{"compound": "gas-phase ion-pair formation e⁻ + SnMe2Et → SnMe2⁻ + C2H5⁺ + e⁻", "method": "PBE0-D3(BJ)//ωB97X-D3(BJ)", "remark": "not checked against measurements", "thermochemical threshold Eth(0 K) [eV]": 8.87}
{"compound": "gas-phase dissociative electron attachment e⁻ + SnH2(vinyl) → SnH(vinyl)⁻ + H", "method": "CCSD(T)//ωB97X-D3(BJ)", "remark": "not checked against measurements", "thermochemical threshold Eth(0 K) [eV]": 0.81}
{"compound": "gas-phase dissociative electron attachment e⁻ + Te(iPr)F → TeF + iPr⁻", "method": "r2SCAN-D4//ωB97X-D3(BJ)", "remark": "not checked against measurements", "thermochemical threshold Eth(0 K) [eV]": 2.38}
{"compound": "gas-phase dissociative ionization e⁻ + SiMe3(Me-amd) → SiMe3⁺ + Me-amd + 2 e⁻", "system": "Me-amd: N,N'-dimethylacetamidinato", "method": "PBE0-D3(BJ)//ωB97X-D3(BJ)", "remark": "not checked against measurements", "thermochemical threshold Eth(0 K) [eV]": 10.12}